First-principles data

DFT-PBEsol gives the (010) surface plane of monoclinic ordered Mg0.25Cd0.5Zn0.25O (C2/m) (4.7 Å film) a surface energy of 1.60 J m⁻².
DFT-PBEsol gives the (10-10) surface of Y4PdAg2Ga (R-3m) (5.8 Å film) a surface energy of 1.25 J m⁻².
EAM (force field) gives the (10-10) surface of TaMoFe4 (P-3m1) (12.1 Å film) a surface energy of 2.38 J m⁻².
DFT (LDA) gives the (110) surface plane of inverse Heusler CoFe2Si (7.8 Å film) (remark: doubtful: it includes the strain energy of another functional's geometry) a surface energy of 2.88 J m⁻².